Simulation summary

r2SCAN run on LaIrPtSn2 in P4/nmm finished: width of the photon-energy range with hyperbolic dispersion = 0.00 eV, mean interband ε″ (800–2500 nm) = 37
r2SCAN run on Rh2FeV in I4/mmm finished: width of the photon-energy range with hyperbolic dispersion = 0.00 eV, mean interband ε″ (800–2500 nm) = 47
r2SCAN run on In4Ag2Ba in Cmmm finished: width of the photon-energy range with hyperbolic dispersion = 0.00 eV, mean interband ε″ (800–2500 nm) = 45
r2SCAN run on BiGa3In in C2/m finished: width of the photon-energy range with hyperbolic dispersion = 0.00 eV, mean interband ε″ (800–2500 nm) = 105